| compound | symmetry | theory | result |
|---|---|---|---|
| orthorhombic Pd8Bi4Se | No. 25 | DFT (r2SCAN) | states at the Fermi level 0.64 per eV per atom |
| triclinic AuS2O6F2 | No. 2 | r2SCAN+rVV10 | nearest neighbours (S–O) 1.42 Å; nearest neighbours (S–F) 1.56 Å; nearest neighbours (Au–O) 2.14 Å |
| La3CuAl4 | Pmmn | DFT (r2SCAN) | width of hyperbolic range 0.00 eV; mean interband ε2 from 800 to 2500 nm 39 |
| orthorhombic BaRhIn3 | No. 65 | DFT (r2SCAN) | nearest neighbours (Rh–In) 2.61 Å; nearest neighbours (Ba–Rh) 3.47 Å |
| trigonal Hf3IrZn2 | No. 164 | DFT (r2SCAN) | formation energy -0.5 eV per atom |
| triclinic SrBi2B4O10 | No. 2 | GW (G0W0 from r2SCAN) | calculated least direct gap 5.81 eV; quasiparticle weight at valence top 0.79; quasiparticle weight at conduction bottom 0.83; calculated band gap with spin-orbit coupling 5.19 eV; calculated least direct gap with spin-orbit coupling 5.23 eV |
| monoclinic CuGa(SO4)2 | No. 12 | DFT (r2SCAN) | electrons per atom (filled shells, S 3p) 1.2; band centre from the valence band top (filled shells, S 3p) -9.17 eV; electrons per atom (filled shells, O 2p) 4.7; band centre from the valence band top (filled shells, O 2p) -5.73 eV |
| trigonal CsK3Cd2H8 | No. 164 | r2SCAN shifted to the HSE06 gap | refractive index at long wavelengths 1.68; electronic permittivity 2.82; refractive index at 589 nm 1.73; birefringence at long wavelengths 0.029; birefringence at 589 nm 0.039; Abbe number 18 |